Compound  Symmetry  Case  Functional  Result
BaGdCl5  C2/c  -  r2SCAN+rVV10  atomic volume 25.6 Å³ per atom
SrAg₂GeSeS₃  P1  free carriers (electrons)  HSE06 with spin–orbit coupling  largest ratio of power factor to scattering time at 300 K 3.1 ×10¹⁰ W/(m K² s); largest ratio of power factor to scattering time at 600 K 14 ×10¹⁰ W/(m K² s); largest ratio of power factor to scattering time at 900 K 29 ×10¹⁰ W/(m K² s)